Calculations on a 2D sheet of TaWS4 (-1.5% in-plane biaxial strain) with PBE yield a mean NN distance of 2.427 Å, a z_max − z_min of the atomic positions of 3.172 Å, a minimum first-shell distance around Ta of 2.447 Å and a maximum first-shell bond length around tantalum of 2.468 Å.

Calculations on Al3As2Sb in P3m1 (strained +4.5% in shear between [11-20] and [1-100]) with PBEsol yield a mean NN distance of 2.487 Å, a minimum first-shell distance around As of 2.461 Å and a maximum first-shell bond length around arsenic of 2.527 Å.

With PBEsol, we obtain for InGaNSb in P3m1 (-3% biaxial strain in the (0001) plane, other dimensions held) a mean NN distance of 2.151 Å, a minimum first-shell distance around Sb of 2.542 Å and a maximum first-shell bond length around antimony of 2.827 Å.

With PBE, we obtain for Si6Ge5Sn in Cm (strained +3% in shear between [010] and [100]) a mean NN distance of 2.413 Å, a minimum first-shell distance around Sn of 2.545 Å and a maximum first-shell bond length around tin of 2.643 Å.

With PBEsol, we obtain for L12 MnNi3 in Pm-3m ((111) biaxial strain, ε_∥ = +1%, ε_⊥ = 0) a mean NN distance of 2.486 Å, a minimum first-shell distance around Ni of 2.486 Å and a maximum first-shell bond length around nickel of 2.503 Å.

Calculations on ZrNbO4 in P-4m2 (+1.5% biaxial strain in the (001) plane, other dimensions held) with r2SCAN yield a mean NN distance of 2.067 Å, a minimum first-shell distance around Zr of 2.082 Å and a maximum first-shell bond length around zirconium of 2.082 Å.

Calculations on BaPbSn2O6 in Amm2 (+3% biaxial strain in the (001) plane, other dimensions held) with PBE yield a mean NN distance of 2.219 Å, a minimum first-shell distance around Ba of 2.919 Å and a maximum first-shell bond length around barium of 3.121 Å.

Calculations on GaS in R3m (on the lattice of GaSe) with PBE+D3(BJ) yield a mean NN distance of 2.410 Å and an average distance from the S site to its 3 nearest neighbors of 2.410 Å.

With r2SCAN, we obtain for W2Mo2BP in P21 (+1.5% strain along [100], no Poisson relaxation) a mean NN distance of 2.290 Å, a minimum first-shell distance around W of 2.256 Å and a maximum first-shell bond length around tungsten of 2.442 Å.

Calculations on ScCl3 in R-3 ((0001) biaxial strain, ε_∥ = +4.5%, ε_⊥ = 0) with PBE+D3(BJ) yield a mean NN distance of 2.516 Å, a minimum first-shell distance around Sc of 2.516 Å and a maximum first-shell bond length around scandium of 2.518 Å.

Calculations on RbH8ScN4 in P4/n (using the RbH8AlN4 cell parameters) with PBEsol yield a mean NN distance of 1.243 Å and an average distance from the Sc site to its 4 nearest neighbors of 2.063 Å.

Calculations on Nb3CrN4 in Imm2 ((010) biaxial strain, ε_∥ = -1.5%, ε_⊥ = 0) with PBEsol yield a mean NN distance of 2.117 Å, a minimum first-shell distance around Nb of 2.122 Å and a maximum first-shell bond length around niobium of 2.230 Å.